triclinic CoCu2Sr2O7 in No. 1 by r2SCAN+U -> μ_0M_s 0.25 T, Fermi-level spin polarization 24 %
trigonal AgBa6P2 in No. 162 by r2SCAN+rVV10 -> μ_0M_s 0.022 T, Fermi-level spin polarization -61 %
monoclinic ZrMn2Na3Te6 in No. 12 by r2SCAN+rVV10 -> μ_0M_s 0.32 T, Fermi-level spin polarization 99 %
Cs2AgCeI6 in Fm-3m by r2SCAN+U -> μ_0M_s 0.025 T
trigonal Cu2YCeSi2 in No. 164 by r2SCAN meta-GGA -> μ_0M_s 0.11 T, Fermi-level spin polarization 50 %
orthorhombic IrNi4V in No. 63 by r2SCAN meta-GGA -> μ_0M_s 0.14 T, Fermi-level spin polarization 7 %
orthorhombic ordered Sr0.5Ca3.5Mn3FeO12 in No. 38 by r2SCAN+U -> μ_0M_s 0.39 T, Fermi-level spin polarization 100 %
PdSc7Br12 in R-3 by r2SCAN+rVV10 -> μ_0M_s 0.022 T
monoclinic Pu3K2O6 in No. 12 by r2SCAN+U -> μ_0M_s 0.78 T
rhombohedral Am6TeO12 in No. 148 by r2SCAN meta-GGA -> μ_0M_s 1.48 T
Mn2Fe3Zn in P4/mmm by r2SCAN meta-GGA -> μ_0M_s 0.40 T, Fermi-level spin polarization -28 %
monoclinic ZrCu2TlF8 in No. 12 by r2SCAN meta-GGA -> μ_0M_s 0.060 T, Fermi-level spin polarization -100 %